First-principles data

Task: estimate the r²SCANh result for Ra2HgWO6 (space group R-3).
Answer: E_form -2.33 eV/atom

Q: What does r²SCAN+U+rVV10 fit to orders give for Hg3CrO2F6 (space group R-3m)?
A: The spin-wave bandwidth (total-energy mapping method) is 9 meV, the Weiss temperature θ from a fit to spin-configuration energies is 27 K and the spin-wave stiffness D from energy mapping is 47 meV Å².

Q: What does PBE give for Li6MnSb3 (space group I-4m2)?
A: The highest magnetic moment on any atom is 3.92 μB, the magnetisation μ_0M is 0.23 T, the modulus of the electron spin polarization P(E_F) is 87 % and the energy by which FM order is favored over the best competing order is 9 meV per magnetic atom.

Q: What does PBE give for LaBi2O4Cl (space group C2/c)?
A: The volume is 19.8 Å³/atom.